DFT-HSE06 run on 3C-CSi (#216), pair made of N on the C site and a vacancy on the C sublattice, 3C polytype, charge 0, spin 1/2, about Cs symmetry, nucleus: Si with 2 C at 2.01 to 2.02 Å and 3 Si at 2.37 to 2.64 Å, 2.63 Å from the atom with the most spin (remark: the isotropic part lacks core polarization) finished: A_iso(²⁹Si) = 94.5 MHz, anisotropic ²⁹Si hyperfine constant b (A∥ = a + 2b) = -7.87 MHz